Q: What does HSE give for Ba6Al2O8(O2) [I4/m]?
A: The theoretical direct band gap is 4.00 eV.

Q: What does HSE give for TaO(AsO4) [Pnma]?
A: The theoretical direct band gap is 4.76 eV.

Q: What does HSE give for Ba3SrTa2O9 [P63/mmc]?
A: The theoretical direct band gap is 5.55 eV, the theoretical fundamental gap including spin–orbit effects is 5.51 eV, the density is 6.69 g/cm3 and the formation energy with respect to competing phases is 18 meV per atom.

Task: estimate the HSE result for stannite Cu2HgGeTe4.
Answer: theoretical direct band gap 0.37 eV

Task: estimate the HSE result for CaTiGeO5 [C2/c].
Answer: theoretical direct band gap 4.60 eV, density 4.12 g/cm3 and formation energy with respect to competing phases -21 meV per atom

Q: What does HSE give for barium silver scandium oxide (Ba2AgScO4) [P4/mmm]?
A: The theoretical direct band gap is 3.31 eV and the theoretical fundamental gap including spin–orbit effects is 3.12 eV.

Task: estimate the HSE result for thortveitite-type Cd2As2O7.
Answer: theoretical direct band gap 4.18 eV

Q: What does r²SCAN give for indium molybdenum oxide (In2MoO6) [P4_2/mnm]?
A: The theoretical direct band gap is 1.32 eV.